First-principles data

HSE06 gives AlGa2Sc2N5 [#12] a lattice constant a of 10.02 Å, a lattice constant b of 3.028 Å and a lattice constant c of 7.430 Å. SOGGA predicts that Ga2Ti3N(001) surface [#213] (10.2 Å film) (remark: doubtful: it includes the strain energy of another functional's geometry) has a surface energy of 2.42 J/m². HSE06 predicts that Co2TiB4 [#71] has a density of states within about 0.4 eV of the Fermi level of 0.239 states/eV per atom. r2SCAN predicts that Co8C3N [#12] has a formation energy of 0.18 eV per atom. r2SCAN gives a neutral vacant platinum site (site 3 of 4) in Zn2Pt9Nb [#123] (24-atom cell, from the pure elements) a formation energy of 1.70 eV. r2SCAN+SOC predicts that the (0001) surface of Rh3In4 [R-3m] (21.7 Å film) has a work function of 4.40 eV. r2SCAN gives CdZnCu2Pt4Sc8 [#10] a mean distance from Zn to its 8 nearest neighbours of 2.870 Å and a mean distance from Cd to its 8 nearest neighbours of 2.929 Å. LDA predicts that Cu2CaSi(10-10) surface [#166] (5.9 Å film) has a work function of 4.02 eV. PBEsol+DMFT predicts that Nb4HfN5 [#87] has a largest lasting moment of a d shell in the paramagnet of 0.111 μB, a largest instantaneous moment of a d shell of 1.588 μB and a mass enhancement of the quasiparticles of 1.095. r2SCAN+SOC gives the (11-20) surface of LaAuZnAs2 [P3m1] (8.6 Å film) an ionization potential of 3.96 eV. HSE06 gives a zirconium-on-indium substitution in zinc-blende indium nitride (3.7% Zr) a calculated widest gap near the Fermi level of 0.566 eV and a calculated gap between filled and empty levels of 0.000 eV. Experiment gives undoped InN (zincblende, F-43m) a band gap of 0.61 eV (direct). PBEsol gives zircon-type ytterbium orthovanadate(100) surface (7.0 Å film) (remark: 4f levels left out) an electron affinity of 4.43 eV.